DFT results

silicon-doped β-Ga₂O₃ (C2/m) at a doping level of 6.3×10²⁰ cm⁻³ (1.67% of the gallium sites), periodic neutral impurity centers, 4 O in the first coordination shell, pristine r2SCAN lattice vectors, non-SOC calculation
functional: DFT-r2SCAN
remark: the same calculation in HSE06 missed its lab check
theoretical change in the band gap (undoped host with as many electrons in jellium): -0.008 eV
rise of the absorption edge (undoped host with as many electrons in jellium): 0.840 eV
optical effective mass (undoped host with as many electrons in jellium): 0.389 m_e
unscreened plasma energy (undoped host with as many electrons in jellium): 1.50 eV

cubic SiC (3C, F-43m) with 6.25% of the silicon atoms replaced by antimony (3.0×10²¹ cm⁻³), periodically repeated neutral dopants, lattice constants fixed at the undoped r2SCAN values, no SOC
functional: DFT-r2SCAN
remark: the same calculation in HSE06 missed its lab check
theoretical change in the band gap (undoped host with as many electrons in jellium): -0.027 eV
optical effective mass (undoped host with as many electrons in jellium): 0.411 m_e
unscreened plasma energy (undoped host with as many electrons in jellium): 3.18 eV

Si3Ge (P-4m2) with In on 0.694% of the Si sites (2.5×10²⁰ cm⁻³), ordered alloy, periodic array of neutral dopants, site beside 2 Si and 2 Ge, at the undoped r2SCAN lattice, site symmetry mm2, no spin-orbit coupling
functional: LAK on r2SCAN geometries
remark: the same calculation in HSE06 missed its lab check; another form is close in energy, and other methods may prefer it
theoretical change in the band gap (undoped host with as many holes in jellium): 0.005 eV
optical effective mass (undoped host with as many holes in jellium): 0.331 m_e
unscreened plasma energy (undoped host with as many holes in jellium): 1.02 eV

Sn-doped In₂O₃ (Ia-3, 9.5×10²⁰ cm⁻³, 3.12% of In sites substituted), periodic supercell, dopant charge state q = 0, site next to 6 O, undoped r2SCAN cell parameters, site point group -3, SOC not included
functional: DFT-r2SCAN
remark: the same calculation in HSE06 missed its lab check; another form is close in energy, and other methods may prefer it
theoretical change in the band gap (undoped host with as many electrons in jellium): -0.020 eV
rise of the absorption edge (undoped host with as many electrons in jellium): 1.206 eV
optical effective mass (undoped host with as many electrons in jellium): 0.388 m_e
unscreened plasma energy (undoped host with as many electrons in jellium): 1.84 eV

heavily zinc-doped GaAs (F-43m, 1.4×10²¹ dopant atoms/cm³ on 6.25% of the gallium sites), periodically repeated neutral dopants, lattice constants fixed at the undoped r2SCAN values, no SOC
functional: HSE06 on r2SCAN geometries
remark: this method missed its lab check
theoretical change in the band gap (undoped host with as many holes in jellium): -0.024 eV
rise of the absorption edge (undoped host with as many holes in jellium): 0.633 eV
optical effective mass (undoped host with as many holes in jellium): 0.429 m_e
unscreened plasma energy (undoped host with as many holes in jellium): 2.10 eV

heavily bismuth-doped SiGe (F-43m, 1.5×10²¹ dopant atoms/cm³ on 6.25% of the germanium sites), ordered alloy, periodic dopants in charge state q = 0, undoped lattice parameters from r2SCAN, w/o SOC
functional: DFT-r2SCAN
remark: the same calculation in HSE06 missed its lab check
theoretical change in the band gap (undoped host with as many electrons in jellium): -0.017 eV

Ga-doped 4H-SiC (P6₃mc, 1.0×10²¹ cm⁻³, 2.08% of Si sites substituted), dopants: neutral and periodic, site: hexagonal, neighbors: 4 C, lattice: undoped r2SCAN, site symmetry: 3m, SOC: off
functional: LAK on r2SCAN geometries
remark: the same calculation in HSE06 missed its lab check; another form is close in energy, and other methods may prefer it
theoretical change in the band gap (undoped host with as many holes in jellium): 0.026 eV
optical effective mass (undoped host with as many holes in jellium): 1.07 m_e
unscreened plasma energy (undoped host with as many holes in jellium): 1.14 eV

β-Ga₂O₃ (C2/m) with 8.33% Si occupancy of the Ga sublattice (N_Si = 3.2×10²¹ cm⁻³), periodic neutral impurity centers, 4 O in the first coordination shell, pristine r2SCAN lattice vectors, non-SOC calculation
functional: HSE06 on r2SCAN geometries
remark: this method missed its lab check
theoretical change in the band gap (undoped host with as many electrons in jellium): -0.297 eV
rise of the absorption edge (undoped host with as many electrons in jellium): 1.768 eV
optical effective mass (undoped host with as many electrons in jellium): 0.539 m_e
unscreened plasma energy (undoped host with as many electrons in jellium): 2.85 eV

Sb-doped 4H-SiC (P6₃mc, 1.0×10²¹ cm⁻³, 2.08% of C sites substituted), dopants: neutral and periodic, site: hexagonal, neighbors: 4 Si, lattice: undoped r2SCAN, site symmetry: 3m, SOC: off
functional: DFT-r2SCAN
remark: the same calculation in HSE06 missed its lab check; another form is close in energy, and other methods may prefer it
theoretical change in the band gap (undoped host with as many electrons in jellium): -0.009 eV
optical effective mass (undoped host with as many electrons in jellium): 0.429 m_e
unscreened plasma energy (undoped host with as many electrons in jellium): 1.80 eV

InAs (F-43m) with Se on 3.7% of the As sites (6.6×10²⁰ cm⁻³), periodic array of neutral dopants, at the undoped r2SCAN+rVV10 lattice, no spin-orbit coupling
functional: DFT-r2SCAN
remark: the same calculation in HSE06 missed its lab check
theoretical change in the band gap (undoped host with as many electrons in jellium): -0.009 eV

2H-MoSe₂:P (P63/mmc, [P] = 5.0×10²⁰ cm⁻³, 1.56% of Se sites), bulk layered compound, periodic impurities in the neutral charge state, lattice vectors from r2SCAN+rVV10 before doping, SOC off
functional: LAK on r2SCAN+rVV10 geometries
remark: the same calculation in HSE06 missed its lab check
theoretical change in the band gap (undoped host with as many holes in jellium): 0.002 eV

B-doped 4H-SiC (P6₃mc, 1.0×10²¹ cm⁻³, 2.08% of Si sites substituted), dopants: neutral and periodic, site: hexagonal, neighbors: 4 C, lattice: undoped r2SCAN, site symmetry: 3m, SOC: off
functional: HSE06 on r2SCAN geometries
remark: this method missed its lab check; another form is close in energy, and other methods may prefer it
theoretical change in the band gap (undoped host with as many holes in jellium): -0.030 eV
optical effective mass (undoped host with as many holes in jellium): 0.986 m_e
unscreened plasma energy (undoped host with as many holes in jellium): 1.19 eV

In-doped SiGe (F-43m, 7.3×10²⁰ cm⁻³, 3.12% of Ge sites substituted), ordered alloy, periodic dopants in charge state q = 0, undoped lattice parameters from r2SCAN, w/o SOC
functional: HSE06 on r2SCAN geometries
remark: this method missed its lab check
theoretical change in the band gap (undoped host with as many holes in jellium): -0.006 eV
optical effective mass (undoped host with as many holes in jellium): 0.321 m_e
unscreened plasma energy (undoped host with as many holes in jellium): 1.77 eV

heavily doped InGaZnO₄ (R3m) in which 3.1×10²¹ zirconium atoms per cm³ replace 25% of the zinc atoms, gallium and zinc occupying different crystal layers, neutral dopant superlattice, r2SCAN cell parameters of the undoped host, SOC excluded
functional: HSE06 on r2SCAN geometries
remark: this method missed its lab check
theoretical change in the band gap (undoped host with as many electrons in jellium): -0.433 eV
rise of the absorption edge (undoped host with as many electrons in jellium): 2.531 eV
optical effective mass (undoped host with as many electrons in jellium): 0.707 m_e
unscreened plasma energy (undoped host with as many electrons in jellium): 3.46 eV

Al-doped 4H-SiC (P6₃mc, 1.3×10²¹ cm⁻³, 2.78% of Si sites substituted), dopants: neutral and periodic, site: hexagonal, neighbors: 4 C, lattice: undoped r2SCAN, site symmetry: 3m, SOC: off
functional: DFT-r2SCAN
remark: the same calculation in HSE06 missed its lab check; another form is close in energy, and other methods may prefer it
theoretical change in the band gap (undoped host with as many holes in jellium): 0.033 eV
optical effective mass (undoped host with as many holes in jellium): 1.07 m_e
unscreened plasma energy (undoped host with as many holes in jellium): 1.31 eV

2H-MoTe₂:Ta (P63/mmc, [Ta] = 4.1×10²⁰ cm⁻³, 3.12% of Mo sites), bulk layered compound, periodic impurities in the neutral charge state, lattice vectors from r2SCAN+rVV10 before doping, SOC off
functional: TASK on r2SCAN+rVV10 geometries
remark: the same calculation in HSE06 missed its lab check
theoretical change in the band gap (undoped host with as many holes in jellium): 0.002 eV

P-4m2 phase of Si₃Ge with aluminum substituted for 1.04% of its silicon atoms (3.8×10²⁰ dopants per cm³), ordered alloy, periodic array of neutral dopants, site beside 2 Si and 2 Ge, at the undoped r2SCAN lattice, site symmetry mm2, no spin-orbit coupling
functional: DFT-r2SCAN
remark: the same calculation in HSE06 missed its lab check; another form is close in energy, and other methods may prefer it
theoretical change in the band gap (undoped host with as many holes in jellium): 0.008 eV
optical effective mass (undoped host with as many holes in jellium): 0.324 m_e
unscreened plasma energy (undoped host with as many holes in jellium): 1.27 eV

Si (Fd-3m) with In on 3.12% of the Si sites (1.5×10²¹ cm⁻³), periodic array of neutral dopants, at the undoped r2SCAN lattice, no spin-orbit coupling
functional: DFT-r2SCAN
remark: the same calculation in HSE06 missed its lab check
theoretical change in the band gap (undoped host with as many holes in jellium): 0.032 eV
optical effective mass (undoped host with as many holes in jellium): 0.396 m_e
unscreened plasma energy (undoped host with as many holes in jellium): 2.32 eV

Cd-doped GaAs (F-43m, 3.4×10²⁰ cm⁻³, 1.56% of Ga sites substituted), periodically repeated neutral dopants, lattice constants fixed at the undoped r2SCAN values, no SOC
functional: TASK on r2SCAN geometries
remark: the same calculation in HSE06 missed its lab check
theoretical change in the band gap (undoped host with as many holes in jellium): 0.004 eV
rise of the absorption edge (undoped host with as many holes in jellium): 0.288 eV
optical effective mass (undoped host with as many holes in jellium): 0.385 m_e
unscreened plasma energy (undoped host with as many holes in jellium): 1.11 eV

heavily germanium-doped InAs (F-43m, 1.1×10²¹ dopant atoms/cm³ on 6.25% of the indium sites), periodic impurity array (q = 0), undoped r2SCAN+rVV10 latt. params., w/o SOC
functional: LAK on r2SCAN geometries
remark: the same calculation in HSE06 missed its lab check
theoretical change in the band gap (undoped host with as many electrons in jellium): -0.014 eV

germanium-doped β-Ga₂O₃ (C2/m) at a doping level of 9.5×10²⁰ cm⁻³ (2.5% of the gallium sites), ordered neutral dopants, site CN = 4 (O neighbors), undoped-host lattice (r2SCAN), site sym. m, w/o SOC
functional: DFT-r2SCAN
remark: the same calculation in HSE06 missed its lab check; another form is close in energy, and other methods may prefer it
theoretical change in the band gap (undoped host with as many electrons in jellium): -0.012 eV
rise of the absorption edge (undoped host with as many electrons in jellium): 1.039 eV
optical effective mass (undoped host with as many electrons in jellium): 0.425 m_e
unscreened plasma energy (undoped host with as many electrons in jellium): 1.76 eV

4H-SiC (P63mc) with B on 6.25% of the Si sites (3.0×10²¹ cm⁻³), periodic array of neutral dopants, site beside 4 C (hexagonal), at the undoped r2SCAN lattice, site symmetry 3m, no spin-orbit coupling
functional: DFT-r2SCAN
remark: the same calculation in HSE06 missed its lab check; another form is close in energy, and other methods may prefer it
theoretical change in the band gap (undoped host with as many holes in jellium): 0.074 eV
optical effective mass (undoped host with as many holes in jellium): 1.14 m_e
unscreened plasma energy (undoped host with as many holes in jellium): 1.91 eV

2H-WSe2 (P63/mmc) with Ta on 4.17% of the W sites (6.7×10²⁰ cm⁻³), bulk layered crystal, periodic array of neutral dopants, at the undoped r2SCAN+rVV10 lattice, no spin-orbit coupling
functional: TASK on r2SCAN+rVV10 geometries
remark: the same calculation in HSE06 missed its lab check
theoretical change in the band gap (undoped host with as many holes in jellium): 0.004 eV

GaAs (F-43m) with Si on 6.25% of the As sites (1.4×10²¹ cm⁻³), periodic array of neutral dopants, at the undoped r2SCAN lattice, no spin-orbit coupling
functional: TASK on r2SCAN geometries
remark: the same calculation in HSE06 missed its lab check
theoretical change in the band gap (undoped host with as many holes in jellium): 0.013 eV
rise of the absorption edge (undoped host with as many holes in jellium): 0.648 eV
optical effective mass (undoped host with as many holes in jellium): 0.429 m_e
unscreened plasma energy (undoped host with as many holes in jellium): 2.10 eV

silicon-doped β-Ga₂O₃ (C2/m) at a doping level of 9.5×10²⁰ cm⁻³ (2.5% of the gallium sites), periodic neutral impurity centers, 4 O in the first coordination shell, pristine r2SCAN lattice vectors, non-SOC calculation
functional: TASK on r2SCAN geometries
remark: the same calculation in HSE06 missed its lab check
theoretical change in the band gap (undoped host with as many electrons in jellium): -0.034 eV
rise of the absorption edge (undoped host with as many electrons in jellium): 0.953 eV
optical effective mass (undoped host with as many electrons in jellium): 0.437 m_e
unscreened plasma energy (undoped host with as many electrons in jellium): 1.73 eV

Si-doped GaAs (F-43m, 3.4×10²⁰ cm⁻³, 1.56% of As sites substituted), periodically repeated neutral dopants, lattice constants fixed at the undoped r2SCAN values, no SOC
functional: DFT-r2SCAN
remark: the same calculation in HSE06 missed its lab check
theoretical change in the band gap (undoped host with as many holes in jellium): 0.003 eV
rise of the absorption edge (undoped host with as many holes in jellium): 0.287 eV
optical effective mass (undoped host with as many holes in jellium): 0.397 m_e
unscreened plasma energy (undoped host with as many holes in jellium): 1.09 eV

P-4m2 phase of Si₃Ge with boron substituted for 1.56% of its germanium atoms (1.9×10²⁰ dopants per cm³), ordered alloy, periodic dopants in charge state q = 0, undoped lattice parameters from r2SCAN, w/o SOC
functional: LAK on r2SCAN geometries
remark: the same calculation in HSE06 missed its lab check
theoretical change in the band gap (undoped host with as many holes in jellium): 0.004 eV
optical effective mass (undoped host with as many holes in jellium): 0.329 m_e
unscreened plasma energy (undoped host with as many holes in jellium): 0.889 eV

Ge (Fd-3m) with In on 1.56% of the Ge sites (6.8×10²⁰ cm⁻³), periodic array of neutral dopants, at the undoped r2SCAN lattice, no spin-orbit coupling, conduction band edge taken at L
functional: DFT-r2SCAN
remark: the same calculation in HSE06 missed its lab check; the band edge that is followed isn't the host's outermost in this method
theoretical change in the band gap (undoped host with as many holes in jellium): 0.008 eV

B-doped SiGe (F-43m, 8.7×10²⁰ cm⁻³, 3.7% of Si sites substituted), ordered alloy, periodic dopants in charge state q = 0, undoped lattice parameters from r2SCAN, w/o SOC
functional: LAK on r2SCAN geometries
remark: the same calculation in HSE06 missed its lab check
theoretical change in the band gap (undoped host with as many holes in jellium): 0.018 eV
optical effective mass (undoped host with as many holes in jellium): 0.343 m_e
unscreened plasma energy (undoped host with as many holes in jellium): 1.87 eV

In-substituted Si₃Ge (P-4m2, 12.5% of the Ge sublattice, dopant concentration 1.5×10²¹ cm⁻³), ordered alloy, periodic dopants in charge state q = 0, undoped lattice parameters from r2SCAN, w/o SOC
functional: HSE06 on r2SCAN geometries
remark: this method missed its lab check
theoretical change in the band gap (undoped host with as many holes in jellium): -0.002 eV
optical effective mass (undoped host with as many holes in jellium): 0.374 m_e
unscreened plasma energy (undoped host with as many holes in jellium): 2.36 eV

Sb-doped SnO₂ (P42/mnm, 6.25% of Sn sites substituted, 1.7×10²¹ cm⁻³), periodically repeated neutral dopants, lattice constants fixed at the undoped r2SCAN values, no SOC
functional: DFT-r2SCAN
remark: the same calculation in HSE06 missed its lab check
theoretical change in the band gap (undoped host with as many electrons in jellium): -0.012 eV
rise of the absorption edge (undoped host with as many electrons in jellium): 1.813 eV
optical effective mass (undoped host with as many electrons in jellium): 0.453 m_e
unscreened plasma energy (undoped host with as many electrons in jellium): 2.29 eV

P42/mnm phase of SnO₂ in which tantalum substitutes for 2.08% of the tin atoms (5.7×10²⁰ dopants per cm³), periodically repeated neutral dopants, lattice constants fixed at the undoped r2SCAN values, no SOC
functional: LAK on r2SCAN geometries
remark: the same calculation in HSE06 missed its lab check
theoretical change in the band gap (undoped host with as many electrons in jellium): -0.001 eV
rise of the absorption edge (undoped host with as many electrons in jellium): 0.991 eV
optical effective mass (undoped host with as many electrons in jellium): 0.350 m_e
unscreened plasma energy (undoped host with as many electrons in jellium): 1.50 eV